formula  symmetry  system  method  remark  result
bare Ru(0001)  -  reaction RuO4 → RuO3* + O* at a full inhibitor layer of pyridine (bound by pyridine → pyridine*; 2.5 per nm²), less one molecule per cell,, 1.57 nm² cell  rev-vdW-DF2//r²SCAN+rVV10  not checked against measurements; its electronic state is in doubt  reaction energy with the products still adsorbed, referenced to the separated reactants -4.96 eV
Ag solute atom at the [11̄0]-axis Σ3 symmetric tilt CSL boundary on the (111) plane of bcc Mo  -  one solute atom per 0.69 nm²  DFT (PBEsol)  only its sign in r2SCAN was checked against measurements  Rice-Wang embrittlement energy per solute atom, signed negative for embrittlers and positive for cohesion enhancers, solute at its lowest-energy site on either fracture surface -1.00 eV
single Si vacancy at the mixed Ru/Si-terminated RuSi(110) surface (CsCl type)  -  ideal cut  DFT (r2SCAN)  not checked against measurements  hop-rate prefactor across [001] (Vineyard, harmonic approximation) 9.0 THz; modulus of the imaginary normal-mode frequency at the saddle-point configuration, across [001] 3.7 THz
(101)-oriented α-cristobalite SiO₂ with surface concentrations of 2.4 × 10¹⁴ OSi(CH3)3/cm² and 2.4 × 10¹⁴ OH/cm²  -  C atom (in C4H8O; bonded to 3 H and C) of reacted butanal (turned into C5H11O (with CH3 from the slab, on Si)), coverage 0.61 per nm²  r²SCAN on r²SCAN+rVV10 geometries  one of several forms of this termination; other products may be lower  ground-state Bader charge of C 0.00 e; Bader charge of C with the core hole (hole charge included) -1.08 e; Bader electron gain ΔN of the adsorbate in response to core ionization (overestimates the transferred charge) 0.12
amorphous InGaZnO₄  -  O atom (bonded to 3 In and 1 Zn; 3.24 Å from the defect) at an O vacancy (charge 0; the missing O was bonded to 1 In, 1 Ga and 2 Zn; nearest metals In at 1.7 Å, Zn at 1.9 Å, Zn at 2.1 Å, Ga at 2.6 Å and In at 3.3 Å)  LAK on r²SCAN geometries  such values missed their lab check; a learned potential made the glass  ¹⁷O C_Q -1.96 MHz
aqueous oxidation of the Si-P bond of SiH2(OH)-PH2 (a cluster model of phosphorus-doped silicon) by H2O2  -  3 further explicit waters, etchant at 1 mol/L, multistep oxidation  ωB97M-V/SMD//B3LYP-D4  this method missed its lab check; the change with temperature is unreliable; leaves out a competing branch in which the oxidant splits  effective activation Gibbs energy at 80 °C (maximum rise above the lowest preceding minimum, reactants included) 116.4 kJ mol⁻¹; lg(k/s⁻¹) per bond from Eyring theory at 80 °C and c(etchant) = 1 mol/L -4.4
monoclinic hafnium oxide  P2₁/c  Ir incorporated on the Hf sublattice (IrHf), net spin 0 μB at charge +1 and 1 μB at charge 0  hybrid DFT (HSE06)  the spin is unsure  mass-weighted structural difference ΔQ = (Σ mi ΔR_i²)^½ between charge states +1 and 0 3.94 amu^½ Å; largest single-atom relaxation between charge states +1 and 0 0.41 angstrom
the gas-phase reaction Nb(NMe2)5 + NH3 → Nb(NH2)(NMe2)4 + HNMe2  -  -  CCSD(T)//PBE0-D3(BJ)  not checked against measurements  ΔrH(298 K) 2.7 kJ mol⁻¹
Si(100)-2×1 saturated with one OH and one H per dimer (OH groups aligned on one side of the row)  -  band of the rock of CH3 bonded to C (mixed with the skeletal bend at N bonded to two C and Hf; skeletal bend at Hf bonded to three N and O; the 3rd highest in wavenumber of 3 such; one mode per cell) at the reacting site after the step O-H* + Hf(NEtMe)4 → O-Hf(NEtMe)3* + HNEtMe, 1.2 nm² cell  r²SCAN+rVV10  the product may have lower forms  harmonic frequency 449 cm^-1; harmonic vibrational frequency upon H-to-D isotopic substitution 400 cm^-1
reaction 1/2 [RhCl(CO)2]2(g) + 1/2 SiH4(g) → Rh(s) + 1/2 SiCl2(g) + 2 CO(g) + H2(g)  -  -  ωB97M(2) with measured sublimation enthalpies  the same calculation in ωB97M-V missed its lab check  ΔH_298K for the reaction 1.07 eV
gaseous CH2(SiH3)2  -  name: 1,3-disilapropane  ωB97X-D3(BJ)  -  Hirshfeld charge q(SiH₃) per group 0.09 e; Hirshfeld group charge of CH₂ -0.17 e
diplatinum silicide (Pt₂Si)  I4/mmm  0.2 at.% excess Si  r²SCAN + dilute-defect thermodynamics  this method missed its lab check on diffusion in compounds  Q_eff for basal-plane diffusion via Pt vacancies at 300 °C, E_f + Em 1.52 eV; effective Ea of diffusion by the divacancy mechanism at 300 °C, basal plane, sum of formation and migration energies 4.25 eV; basal-plane apparent activation energy for diffusion by the Pt interstitial mechanism at 300 °C, formation plus migration 4.79 eV; basal-plane apparent activation energy for diffusion by the Si interstitial mechanism at 300 °C, formation plus migration 2.44 eV
amorphous Si₃N₄ film surface with NH₂ and NH site densities of 4.3 and 4.3 nm⁻², respectively  -  tris(acetylacetonato)ruthenium adsorbed on a full inhibitor layer of acetic acid (bound by AcOH + NH2* → C2H3O2* + NH3; 4.3 per nm²), less one molecule per cell,, 1.16 nm² cell  transition-state theory on HSE06-D3(BJ)//r²SCAN+rVV10  not checked against measurements; one patch of a glass that a learned potential made; the slab has a lower form; with estimated vibrations  Arrhenius activation energy of molecular desorption at 250 °C 1.11 eV; log10[k_des,mol (s⁻¹)] at 150 °C 6.0; log10[k_des,mol (s⁻¹)] at 250 °C 8.6; log10[k_des,mol (s⁻¹)] at 350 °C 10.3
Si2N2O  Cmc21  vacancy of Si next to interstitial H, charge -3, atom: N with 2 Si at 1.62 Å, 1.8 Å from the defect  r²SCAN ΔSCF  such values missed their lab check  N 1s XPS chemical shift relative to the defect-free host -4.52 eV; initial-state contribution to the N 1s core-level shift relative to the perfect crystal -4.36 eV; final-state term of the N 1s CLS (referenced to the defect-free bulk) -0.16 eV
isolated neutral Sb–Te atom pair  -  lowest electronic state found, head-on collision, by centre-of-mass energy  scalar-relativistic r²SCAN  not checked against measurements  internuclear separation at closest approach for E = 1 eV 2.053 angstrom; internuclear separation at closest approach for E = 3 eV 1.971 angstrom; internuclear separation at closest approach for E = 10 eV 1.800 angstrom; internuclear separation at closest approach for E = 30 eV 1.565 angstrom; internuclear separation at closest approach for E = 100 eV 1.265 angstrom; internuclear separation at closest approach for E = 300 eV 1.007 angstrom
gaseous Mg(OMe)2  -  name: dimethoxomagnesium  binary-encounter-Bethe (BEB) theory on Hartree-Fock orbitals with an ωB97M-V threshold  not checked against measurements  maximum total ionisation cross section by electron impact 11.8 Å²; energy of the electron-impact ionisation cross-section maximum 78 eV
the reaction CH3CH(CH2)CH3* → CH3C(CH2)CH3* + H* on Al/Ni-terminated NiAl(110)  -  -  rev-vdW-DF2  this method missed its lab check  transition-state energy relative to the adsorbed reactant 0.66 eV
W₁₇O₄₇  P2/m  -  RPBE//rev-vdW-DF2  not checked against measurements; its phonons are doubtful; open d shells are described poorly without a U  ΔHf(298 K) from W(s) and O₂(g, 1 bar), harmonic approximation -1.977 eV atom⁻¹
a-Ta₂O₅ slab with 4.7 surface OH per nm²  -  reaction O-[C3H9Si]* + Hf(NMe2)4 → O-Hf(NMe2)3* + [C3H9Si]NMe2 (Hf(NMe2)4 = tetrakis(dimethylamido)hafnium) at a full inhibitor layer of (dimethylamino)trimethylsilane (bound by SiMe3(NMe2) + H* → SiC3H9* + C2H7N; 3.9 per nm²), 1.27 nm² cell  HSE06-D3(BJ)//r²SCAN+rVV10  not checked against measurements; from a constrained structure, not a true saddle; one patch of a glass that a learned potential made; the slab has a lower form  apparent activation energy relative to the separated reactants 2.54 eV; ΔE‡ (from the adsorbed state) 3.30 eV
clean W(110)  -  Si atom (in ClSi; bonded to Cl, and to 4 W of the surface) of reacted SiCl4 (split into ClSi (on W) and 3 × Cl (on W)), coverage 0.88 per nm²  r²SCAN ΔSCF on r²SCAN+rVV10 geometries  not checked against measurements; other products may be lower  Si 2p3/2 CLS relative to Si coordinated to 4 Cl in an isolated SiCl₄ molecule, with the pre-adsorption surface work function added -5.94 eV; initial-state Si 2p3/2 binding energy shift (vs. Si bound to 4 Cl in gaseous SiCl₄, work function of the adsorbate-free surface added) -2.52 eV; Si 2p3/2 binding-energy shift due to final-state effects, relative to silicon bonded to 4 chlorine atoms in gaseous SiCl₄, after adding the work function of the surface without adsorbates -3.42 eV
F-43m GaAs containing 6.9×10²⁰ cm⁻³ of Si_As defects (3.12% of As sites)  -  periodic array of neutral dopants, at the undoped r2SCAN lattice, no spin-orbit coupling  HSE06 on r²SCAN geometries  not checked against measurements  Ω_cell × rms hole–dopant matrix element Mkk′ for k and k′ 0.55 Å⁻¹ apart at 0.27 eV from the band edge 62 eV Å³
CHCHC(a) → CHC(a) + CH(a) at the Si-terminated TaSi₂(101̄2) surface  -  -  optB88-vdW//rev-vdW-DF2  the same calculation in rev-vdW-DF2 missed its lab check; the surface itself rearranges; a much lower path may exist  transition-state energy relative to the adsorbed reactant 1.94 eV
fluorinated wurtzite ZnO(10-10), with 11.9 F per nm²  -  reaction Zn* + F* + iPrOH(g) → Zn(OiPr)* + HF(g) at a top Zn atom (originally bonded to 4 F and 1 O), 1.34 nm² cell  ωB97M-V//r²SCAN+rVV10  not checked against measurements; the surface is metastable, as it has a lower form  ligand-uptake reaction energy -0.32 eV
Cl at the Σ19 (331)[1-10] symmetric tilt grain boundary in fcc Cu  -  one solute atom per 1.11 nm²  DFT (PBEsol)  only its sign in r2SCAN was checked against measurements  Rice-Wang change in work of separation per solute atom, solute left in its as-cleaved position (negative if embrittling) -2.60 eV
Hf₂Ge  I4/mcm  r2SCAN structure  hybrid DFT (HSE06)  -  ρλ along the a axis at constant λ 32.5 ×10⁻¹⁶ Ω m²; product of bulk resistivity and electron mean free path for current along c, with constant mean free path 11.2 ×10⁻¹⁶ Ω m²; ρ·λ (constant-MFP model, with ρ taken as 3/Tr σ) 19.9 ×10⁻¹⁶ Ω m²
the gas-phase dissociative ionization e⁻ + Zr(NMe2)4 → Zr(NMe2)3⁺ + NMe2 + 2 e⁻  -  -  r²SCAN-D4//ωB97X-D3(BJ)  not checked against measurements  thermochemical onset at 0 K 8.66 eV
aqueous [MoCl(OH)(H2O)4]⁺  -  octahedral, quartet  B3LYP-D4/C-PCM with no outer waters  -  O–H bond length for the most positively charged H 0.973 angstrom; zero-point vibrational energy 293.9 kJ mol⁻¹; number of atoms coordinated to Mo 6
wurtzite AlN with Sc on 50% of the cation sites, with the dopants filling adjacent basal planes in turn  -  stress-free, Al24Sc24N48 cell, uniform polarization reversal through the layered hexagonal structure  DFT (PBEsol)  the same calculation in r2SCAN+rVV10 missed its lab check; real films switch at far lower fields  intrinsic coercive field from the maximum slope of the switching path, forward 10.4 MV/cm; Ec,int from the path's maximum slope, backward direction 10.3 MV/cm
wurtzite AlN with 8.33% Ca and 8.33% Si on the cation sublattice  -  (0001) film at +1% biaxial strain, one quasi-random Al40Ca4Si4N48 cell  DFT (PBEsol)  not checked against measurements  cell length a 3.180 angstrom; cell length c 5.004 angstrom
Si-segregated Mo(001)/TiN(001) coincidence interface  -  one solute atom per 0.79 nm², matched at 8:9 surface cells, rotated by 45°, TiN strained by -0.7% and -0.7%  DFT (PBEsol)  the same calculation in r2SCAN missed its lab check; an idealized interface, with no sites tried inside the TiN  effect of solute on work of separation, per solute atom, Rice-Wang (positive = cohesion-enhancing, negative = embrittling), TiN-side fracture surface carrying the solute 3.15 eV
Al₄Zr₅  P6₃/mcm  r2SCAN structure  r²SCAN with spin–orbit coupling + Boltzmann transport with a constant relaxation time  the same calculation in r2SCAN missed its lab check on Hall coefficients for a constant mean free path; so anisotropic that a polycrystal's value can lie far from the mean  ordinary RH (B ∥ a, B → 0, 295 K) -1.65 ×10⁻¹⁰ m³/C; low-field ordinary Hall coefficient RH at 295 K for B ∥ c 14.5 ×10⁻¹⁰ m³/C; orientation-averaged normal Hall coefficient at 295 K (low field, negative for n-type conduction) 3.74 ×10⁻¹⁰ m³/C
amorphous SiCN:H dielectric whose H atomic fraction is 39% (represented by Si₃₆N₂₂C₂₈H₅₄)  -  reaction Si-H + H2S → Si-SH + H2 of one molecule with one Si-H bond, lowest found in a search over such bonds  r²SCAN on r²SCAN+rVV10 geometries  barely checked against measurements; the glass is a bond-switching model; probably about 0.2 eV too low, to judge by coupled cluster on molecules  transition-state energy relative to the gas-phase molecule and pristine glass 1.64 eV